Calculated properties

According to GGA-PBEsol, orthorhombic Ag1 Ca1 O2 (No. 67) (-2.4% strain applied along the [001] axis) has a D(E) averaged from about 0.2 eV below to about 0.2 eV above EF of 0.191 states/eV per atom, a ΔE vs. the undeformed cell of 2.931 meV atom⁻¹ and a uniaxial tensile stress (negative in compression) of -2.823 GPa.